Simulation summary

1. Y6Pt2Al (Immm): r²SCAN density 6.65 g/cm3, formation energy with respect to competing phases 23 meV per atom, cohesive energy per atom 5.17 eV atom⁻¹, density of states at the Fermi energy 0.74 per eV per atom
2. CuPt2Se4 (Fd-3m): r2SCAN+rVV10 density 9.01 g/cm3, formation energy with respect to competing phases 45 meV per atom, cohesive energy per atom 4.22 eV atom⁻¹, density of states at the Fermi energy 0.56 per eV per atom
3. FeB-type lanthanum monosilicide: r²SCAN density 5.35 g/cm3, cohesive energy per atom 5.10 eV atom⁻¹; vs measured: density = 5.386 g/cm³ (orthorhombic, X-ray density)
4. Sc6 Te2 Zn1 (P-62m): r²SCAN density 4.88 g/cm3, formation energy with respect to competing phases 12 meV per atom, cohesive energy per atom 4.06 eV atom⁻¹, density of states at the Fermi energy 0.98 per eV per atom
5. Cu2 Sn1 Te3 (Imm2): r²SCAN density 6.06 g/cm3, formation energy with respect to competing phases 14 meV per atom, cohesive energy per atom 3.15 eV atom⁻¹, density of states at the Fermi energy 0.07 per eV per atom; vs measured: Cu2 Sn1 Te3 (cubic, F-43m): density = 6.23 g/cm³
6. Co5 Ge1 Mn6 (Imm2): r²SCAN density 8.02 g/cm3, formation energy with respect to competing phases 39 meV per atom, cohesive energy per atom 4.10 eV atom⁻¹, density of states at the Fermi energy 0.38 per eV per atom
7. Ta8Pd36Ag4C (P4mm), no spin: r²SCAN density 12.78 g/cm3, cohesive energy per atom 5.03 eV atom⁻¹, density of states at the Fermi energy 0.229 per eV per atom
8. 1T-titanium disulphide: r2SCAN+D4 density 3.18 g/cm3, formation energy with respect to competing phases -28 meV per atom; vs measured: density = 3.22 g/cm³ (approximate)
9. Sr2NiNbO6 (I4/m): r²SCAN density 5.86 g/cm3, formation energy with respect to competing phases 4 meV per atom, cohesive energy per atom 5.84 eV atom⁻¹, density of states at the Fermi energy 0.10 per eV per atom
10. ordered Hg0.25Zn0.75Te (I-42m): r²SCAN density 6.26 g/cm3, formation energy with respect to competing phases 6 meV per atom, cohesive energy per atom 2.21 eV atom⁻¹
11. ordered HoGe0.25Si0.75 (Pmm2): r²SCAN density 7.92 g/cm3, formation energy with respect to competing phases 6 meV per atom, density of states at the Fermi energy 0.44 per eV per atom
12. Nd3CuGa3 (C2/m): r²SCAN density 7.03 g/cm3, formation energy with respect to competing phases 15 meV per atom, density of states at the Fermi energy 0.57 per eV per atom
13. Ce1 Rh1 Ru1 (Imma): r²SCAN density 10.72 g/cm3, formation energy with respect to competing phases 45 meV per atom, cohesive energy per atom 5.74 eV atom⁻¹, density of states at the Fermi energy 1.26 per eV per atom
14. trirutile Cr2WO6: r2SCAN+U density 6.81 g/cm3, formation energy with respect to competing phases -19 meV per atom; vs measured: density = 6680 kg/m³
15. SrMoO3 (Imma): r²SCAN density 6.08 g/cm3, formation energy with respect to competing phases -9 meV per atom, cohesive energy per atom 5.83 eV atom⁻¹, density of states at the Fermi energy 0.30 per eV per atom; vs measured: SrMoO3 (perovskite, Pm-3m): density = 6.12 g/cm³ (from unit-cell volume)
16. LiNb8O10 (I41/amd): r²SCAN density 6.43 g/cm3, formation energy with respect to competing phases 99 meV per atom, cohesive energy per atom 6.58 eV atom⁻¹, density of states at the Fermi energy 0.40 per eV per atom